Computed values

Calculations on K3InBr4 (I4/mmm) (+2.4% biaxial strain in the (001) plane) with DSH yield a calculated band-gap energy of 4.5 eV.
With TASK, we obtain for GaAl4Sb5 (I-4m2) a harmonic average of the effective mass of holes over crystal directions of 0.200 m₀.
With DFT (r2SCAN), we obtain for SrCd2TeO6 (R-3, #148) a crystal density of 6.391 g/cc, an average nearest-neighbor distance ⟨d_NN⟩ of 2.041 angstrom, a cell parameter a of 5.811 angstrom, a lattice parameter c of 14.29 angstrom and a ⟨d⟩ from the Cd site to its 6 NNs of 2.399 angstrom.
With SCAN, we obtain for LiCa2Mg3Au6 (Cmmm) (remark: doubtful: it includes the strain energy of another functional's geometry) a formation enthalpy of -0.8 eV atom⁻¹.
Calculations on V2Se (P4/nmm, #129) with r2SCAN+D3(BJ) yield a lowest zone-center optical phonon frequency (negative if imaginary) of 42.63 1/cm.
Calculations on BeSe (P-3m1) with DFT-LDA yield a mean atomic volume of 17 A^3/atom.
With DFT-LDA, we obtain for Zr8Ni3Ge (P422, #89) a density of states within about 0.4 eV of the Fermi energy of 1.267 states/eV per atom.
Calculations on Sc2SnSb (R-3m, #166) with DFT (r2SCAN) yield a formation enthalpy of -0.8 eV atom⁻¹.